Computed values

| Crystal | Space group | System | Method | Remark | Result |
|---|---|---|---|---|---|
| H–Ge(100)(2×1) with one Ge–H bond per dimer atom | - | C atom (in C4H10AlO; bonded to 3 H and C; one of 2 alike) of the adsorbed product of the step Ge-H* + AlMe2(OiPr) → Ge-AlMe(OiPr)* + CH4, coverage 0.78 × 10¹⁴ cm⁻² | PBEsol ΔSCF on r2SCAN+rVV10 geometries | its lab check passed, but had no case like this; the product may have lower forms | C 1s core-level binding energy (CLBE, from the surface's pre-adsorption vacuum level, aligned to one measured peak) 289.31 eV |
| HI on Ru(0001) with 3.1 Me-amd nm⁻² preadsorbed | - | 1.59 nm² cell, Me-amd: N,N'-dimethylacetamidinate | optB88-vdW//rev-vdW-DF2 | the same calculation in rev-vdW-DF2 missed its lab check on clean surfaces | adsorption energy, with more negative values meaning stronger binding -0.38 eV |
| gas-phase oxidative addition of SiH₂Cl₂ to RhH(PF₃)₃ to form RhH₂(SiHCl₂)(PF₃)₃ | - | - | ωB97X-D3(BJ) | - | atomic charge of Rh in the first reactant from Hirshfeld population analysis -0.06 e; internuclear distance of the reacting Si–H bond in the second reactant 1.47 angstrom; second-reactant Mayer bond order for the Si–H bond that undergoes reaction 0.94; net atomic charge of Si in the second reactant from Hirshfeld analysis 0.35 e |
| HfSiO4 | I41/amd | Ti on Hf's site next to a vacancy of Si, in its lowest form at each charge | DD-r2SCAN | the supercell may bias an open shell's anisotropy; not checked against measurements | sensitivity of the defect formation energy to biaxial tensile strain in the (001) plane, charge state -3, electron chemical potential at the VBM -45 meV/%; rate of change of the formation energy with uniaxial-stress tensile strain along [100], q = -3, Fermi energy at the valence band edge, lowest value over orientations -29 meV/%; max. dE_f/dε over orientations (uniaxial stress ∥ [100], tensile ε > 0, q = -3, E_F = E_VBM) -13 meV/% |
| NH₂/NH-terminated β-Si₃N₄(0001) (6.0 NH₂ nm⁻², 6.0 NH nm⁻²) | - | loss peak (mostly the antisymmetric N-H stretch of weakly hydrogen-bonded NH2 bonded to Si) in the infrared difference spectrum (after less before, reacting groups only, field normal to the surface, 20 cm-1 line width) of the step N-H* + RuCp2 → N-Ru(C5H5)* + CpH, cell covering 1.5 square nanometres | r2SCAN+rVV10 | such values missed their lab check in r2SCAN+rVV10; the product may have lower forms | harmonic frequency ω 3607 cm⁻¹ |
| otherwise clean AlN(10-10) | - | reaction Al(CH3)3(g) + NH2* → NH(Al(CH3)2)* + CH4(g) (exchange with a surface group; the two bonds swap partners) at a surface Al atom, a neighbouring N bears H, 1.23 nm² cell | transition-state theory on ωB97M-V//r2SCAN+rVV10 | not checked against measurements | log10 of the number of barrier crossings per second per free site from the gas at 1 Torr, 1100 °C 0.4; log10 of the number of barrier crossings per second per free site from the gas at 1 Torr, 1350 °C 0.2; log10 of the number of barrier crossings per second per free site from the gas at 1 Torr, 1600 °C 0.1; log10[k(1100 °C)/s⁻¹], starting from the adsorbed state 6.8; log10[k(1350 °C)/s⁻¹], starting from the adsorbed state 7.8; log10[k(1600 °C)/s⁻¹], starting from the adsorbed state 8.6 |
| amorphous Ga-Zn oxide (Ga:Zn = 5:1) | - | O atom (bonded to 2 Ga and 1 Zn; 3.36 Å from the defect) at interstitial H (charge -1; as a hydroxyl; nearest metals Ga at 2.5 Å, Zn at 2.5 Å, Ga at 2.6 Å, Ga at 2.7 Å and Ga at 2.9 Å) | DFT-r2SCAN | not checked against measurements; a learned potential made the glass; metals trap two of the electrons; without the cell's charged background, about 0.2 eV higher per unit of positive charge; with the core hole its sign may differ | initial-state chemical shift of the O 1s binding energy from its mean in the defect-free film -0.43 eV; ΔE_B(O 1s, initial state) with respect to the same site in the defect-free cell -0.09 eV |
| Ga-Zn-O in the amorphous phase (Ga:Zn at. ratio 1:1) | - | Zn atom (bonded to 4 O; 2.77 Å from the defect) at an O vacancy (charge +2; the missing O was bonded to 1 Ga and 3 Zn; nearest metals Ga at 2.1 Å, Zn at 2.7 Å, Zn at 2.8 Å, Zn at 2.9 Å and Ga at 3.2 Å) | DFT-r2SCAN | not checked against measurements; a learned potential made the glass; includes a lasting rearrangement of the glass; without the cell's charged background, about 0.2 eV higher per unit of positive charge; with the core hole its sign may differ | initial-state chemical shift of the Zn 1s binding energy from its mean in the defect-free film 0.21 eV; ΔE_B(Zn 1s, initial state) with respect to the same site in the defect-free cell -0.06 eV |
| the aqueous oxidation of the Si-Ge bond of Si(OH)2-Ge on an edge of a ten-atom cage cut from silicon and capped with H, as on a (100) face, with Si elsewhere (a cluster model of SiGe) by H2O2 | - | 3 further explicit waters, etchant at 1 mol/L, multistep oxidation | PBE0-D3(BJ)/SMD//B3LYP-D4 | this method missed its lab check; ωB97M-V's barriers for Ge and SiGe are far above those from measured etch rates | ΔG‡ at 25 °C (maximum rise in G from the reactants or any prior minimum) 68.0 kJ/mol; log10 k (Eyring, per bond, k in s⁻¹, 25 °C, 1 M etchant) 0.9 |
| monoclinic HfO₂ | #14 | H in an interstitial position neighboring a Hf vacancy, total magnetic moment 0 μB for q = -1 and 1 μB for q = -2, metastable configuration at q = -2 | HISS + one-dimensional multiphonon theory with HSE06 coupling | a lower electronic state was found; one charge is never the lowest (negative U); one vibration describes it poorly; from an extrapolated curve; such values missed their lab check badly, and real capture can be far faster | electron capture cross-section σ_n at 300 K via direct multiphonon emission, defect charge q = -1 before capture 7.5e-20 cm² |
| amorphous In-Ga oxide (In:Ga = 1:2) | - | O atom (bonded to 2 In and 2 Ga; 2.96 Å from the defect) at an O vacancy holding one H (charge -1; as H on metal; the missing O was bonded to 2 Ga; nearest metals Ga at 1.4 Å, Ga at 1.7 Å, Ga at 2.6 Å, In at 2.9 Å and In at 3.5 Å) | LAK on r2SCAN geometries | such values missed their lab check; a learned potential made the glass; metals trap two of the electrons, and in HSE06 such forms are almost never as stable as charge +1; the sign means little, as η is near 1 | C_Q (e²qQ/h) of ¹⁷O -2.87 MHz |
| polar orthorhombic ZrO₂ (space group Pca2_1) with 6.25% of the cations replaced by Al and 3.12% of the anions replaced by Cl | - | fully relaxed, single Zr₃₀Al₂O₆₂Cl₂ SQS | DFT-HSE06 | not checked against measurements; uncertain, as one strain is very soft | Hill-averaged bulk modulus 159 GPa; G_H 83 GPa |
| hydroxylated wurtzite ZnO(0001) (5.6 bridging OH/nm²) | - | O atom (in C3H9O3Sn; bonded to C and Sn, and to Zn of the surface) of the adsorbed product of the step O-H* + Sn(OMe)4 → O-Sn(OMe)3* + MeOH, coverage 0.92 × 10¹⁴ cm⁻² | r2SCAN ΔSCF on r2SCAN+rVV10 geometries | not checked against measurements; the slab has an unscreened polarization field; the product may have lower forms | core-level O 1s binding-energy shift (relative to O bonded to C and Sn in gaseous Sn(OMe)4) -2.48 eV; initial-state part of the O 1s shift (relative to O bonded to C and Sn in gaseous Sn(OMe)4) -1.24 eV; final-state (screening) part of the O 1s shift (relative to O bonded to C and Sn in gaseous Sn(OMe)4) -1.24 eV |
| alpha-Al2O3 | R-3c | Ru on Al's site, charge +1, spin 1, about C1 symmetry, nucleus: O with 3 Al at 1.89 to 2.06 Å and 1 Ru at 1.98 Å, 1.98 Å from the atom with the most spin | DFT-HSE06 | - | ¹⁷O isotropic hyperfine coupling constant -2.69 MHz; anisotropic ¹⁷O hyperfine coupling constant b (A∥ = a + 2b) -3.72 MHz; ¹⁷O quadrupole coupling constant -3.17 MHz; asymmetry parameter η 0.84; integrated spin magnetization in the atom's Voronoi volume 0.055 electrons; site-projected net spin of s character (PAW sphere) 0.001 electrons |
| (101) face of low-cristobalite SiO₂ carrying 4.9 F atoms per nm² | - | one impact of a neutral 50 eV Ar atom, impinging along the normal, aimed 0.1 Å from the highest Si, with the line 0.72 Å from an F atom 1.3 Å over the top and 0.10 Å from an Si atom 0.1 Å under the top, surface at 0 K, at maximum projectile force | RPBE on r2SCAN geometries | not checked against measurements; one trajectory, not a mean | potential energy with respect to the substrate at rest and the projectile at infinite separation 14.57 eV |
| zincblende GaAs | #216 | Te substitutional on As neighboring an O substitutional on As, charge +1, spin 1/2, about C1 symmetry, nucleus: Ga with 4 As at 2.45 Å, 4.05 Å from the atom with the most spin, the higher in isotropic coupling's size of 2 such | DFT-HSE06 | this charge is never the stable one; the isotropic part lacks core polarization | smallest-magnitude principal value of the ⁶⁹Ga hyperfine tensor 115 MHz; intermediate-magnitude principal value of the ⁶⁹Ga hyperfine tensor 117 MHz; ⁶⁹Ga A-tensor eigenvalue of largest magnitude 133 MHz |